DFT results

1. clean TiN(100) vs. a-SiO2 with 4.1 OH/nm², initial uptake of dicarbonyl(cyclopentadienyl)(ethyl)ruthenium with no inhibitor, under 10 Pa of precursor: transition-state theory on r2SCAN+rVV10 (no better than guessing on published processes) (remark: this method missed its lab check on sticking probabilities; first steps on ideal surfaces, not a film's selectivity; one patch of a glass that a learned potential made; the limits are for a further step that takes 1 s or no time; the slab has a lower form; this approach missed its lab check on selectivity; uptake on SiO2 is rough; uptake on TiN(100) may be too high) lower limit of log10 of the uptake rate on TiN(100) over that on SiO2 at 250 °C 4.7, lower limit of log10 of the uptake rate on TiN(100) over that on SiO2 at 350 °C 4.1, upper limit of log10 of the uptake rate on TiN(100) over that on SiO2 at 250 °C 6.1, upper limit of log10 of the uptake rate on TiN(100) over that on SiO2 at 350 °C 5.6